Simulation summary

formula & space group & system & theory & remark & substitutional energy [eV] \\
\hline
Hf3TiAl8 & R3m & Nb substituting for Ti, 1 in 4 & PET-MAD-S 1.6 (machine-learned potential) & - & -0.02 \\
SSe$_2$Zn$_3$ & Cc & point defect $\mathrm{I_{S}}$, on 1 of 6 sublattice sites & GGA-PBEsol & doubtful & 2.31 \\
spinel cadmium indate & Fd$\bar{3}$m & point defect $\mathrm{Co_{In}}$, on 1 of 8 sublattice sites & HSE & - & 1.29 \\
Ge$_3$Sn$_2$ & C2 & point defect $\mathrm{In_{Sn}}$ (next to 2 Ge and 2 Sn), on 1 of 12 sublattice sites & optPBE-vdW & doubtful: it includes the strain energy of another functional's geometry & 0.31 \\
hexagonal pentatitanium trisilicide & - & point defect $\mathrm{Cd_{Ti}}$ (15-fold site), on 1 of 20 sublattice sites & r2SCAN+SOC & - & 2.00 \\
cubic O$_4$SnW & - & point defect $\mathrm{In_{Sn}}$, on 1 of 4 sublattice sites & WC & doubtful: it includes the strain energy of another functional's geometry & 1.04 \\
CaO$_4$Ti$_2$ & Cmcm & point defect $\mathrm{Sb_{Ca}}$, on 1 of 6 sublattice sites & LDA & doubtful: it includes the strain energy of another functional's geometry & 6.90 \\
δ′-Ti2N & I41/amd & Mo substituting for Ti, 1 in 20 & LDA & doubtful: it includes the strain energy of another functional's geometry & 1.32 \\
NiRhSi$_2$ & P4mm & point defect $\mathrm{Pt_{Ni}}$, on 1 of 8 sublattice sites & r²SCAN & - & -0.35 \\
Mo$_3$S$_4$Se$_4$Ta & P1 & point defect $\mathrm{P_{Se}}$ (site 3 of 4), on 1 of 8 sublattice sites & PET-OMat-S (machine-learned potential) & doubtful: it includes the strain energy of another functional's geometry & 1.14 \\
CaScAu4 & P4/mmm & Li substituting for Au (next to 5 Au, 4 Ca and 1 Sc), 1 in 16 & HSE & - & 0.36 \\
AlBa$_2$In$_4$Mg$_3$ & C222 & point defect $\mathrm{Zn_{Mg}}$ (4-fold site), on 1 of 9 sublattice sites & HSE & doubtful: it includes the strain energy of another functional's geometry & 0.13 \\